amorphous InGaZnO4, In atom (neighbours O at 2.02, 2.08, 2.13, 2.25 and 2.30 Å; nearest metal Zn at 2.98 Å; 5.04 Å from the defect) at an O vacancy (charge +1; the missing O was bonded to 1 In, 1 Ga and 1 Zn; nearest metals Ga at 1.9 Å, Zn at 2.3 Å, In at 2.5 Å, Zn at 3.2 Å and In at 3.4 Å); r²SCAN (remark: not checked against measurements; a learned potential made the glass; it may ionize in a larger cell; this method's Ga and In couplings were 30 to 70% too small in two measured radicals; the isotropic part lacks core polarization; this form is never the stable one in HSE06); ¹¹⁵In Fermi contact hyperfine coupling 272 MHz; weakest principal hyperfine coupling to the indium-115 nucleus 268 MHz; intermediate-magnitude principal value of the ¹¹⁵In hyperfine tensor 268 MHz; principal value of A(¹¹⁵In) with the largest magnitude 281 MHz
α-cristobalite SiO2(101) with 4.9 single silanols per nm², reaction O-H* + SiMe3(OMe) + H2O → O-SiMe3* + MeOH + H2O (first ligand exchange), 1.63 nm² cell; r2SCAN+rVV10; lower bound on the magnitude of the imaginary frequency at the transition state 84 cm⁻¹
NiCp adsorbed on Al/Ni-terminated NiAl(110) precovered with 0.6 Ni(Cp) per nm², in-plane cell area 1.64 nm²; rev-vdW-DF2 (remark: this method missed its lab check on clean surfaces; the clean surface's cell may differ in width); shift in adsorption energy vs. the clean surface (positive if weaker) 0.06 eV
free-standing (001) slab of monoclinic (P21/c) HfO2 with 2 cation layers, lattice relaxed parallel to the surface, original as-cut areas, both faces bare; r2SCAN+rVV10 (remark: not checked against measurements; the film left that phase as it relaxed, and what it became depends on the search; the k-mesh can miss a band edge); ionization energy averaged over both surfaces 8.75 eV; E_vac − E_CBM averaged over both faces 3.15 eV; calculated Eg (counting any surface states) 5.61 eV